Computed values

At the DFT (PBEsol) level, Ti2VPd (space group P4_2/mmc) shows a ΔEf of -0.31 eV/atom. At the DFT-LDA level, CaZnCuGe2 (space group I-4m2) shows a ΔEf of -0.43 eV/atom. At the LAK level, YCu2As2 (space group P-3m1) shows a ΔEf of -0.66 eV/atom. According to HSE06 hybrid DFT, ordered ZrSi0.5Ge0.5 (space group Pmn2_1) has a ΔEf of -0.97 eV/atom.